[r2SCAN on HSE06 geometries] monoclinic HfO₂ (space group P2₁/c), pair made of a Nb atom occupying a Hf lattice site and a C atom occupying an O lattice site, charge -2, spin 1/2, on the O site with 4 Hf at a mean 2.20 Å, about C1 symmetry, nucleus: O with 3 Hf at 2.12 to 2.22 Å and 1 Nb at 2.22 Å, 2.22 Å from the atom with the most spin: e²qQ/h for ¹⁷O = -0.96 MHz, N↑ − N↓ in the atom's Voronoi cell = 0.035 electrons
[r2SCAN on HSE06 geometries] m-O₂Zr, Ru atom occupying a Zr lattice site, charge +2, spin 1, about C1 symmetry, nucleus: O with 1 Ru at 1.90 Å and 2 Zr at 2.21 to 2.22 Å, 1.9 Å from the atom with the most spin (remark: the ground state is unsure): e²qQ/h for ¹⁷O = -6.29 MHz, N↑ − N↓ in the atom's Voronoi cell = 0.221 electrons